{"compound": "In3Al2N4Sb", "space_group": "R3m", "method": "SevenNet-l3i5 (machine-learned potential)", "lowest zone-center optical phonon frequency (negative if imaginary) [cm-1]": 36.61}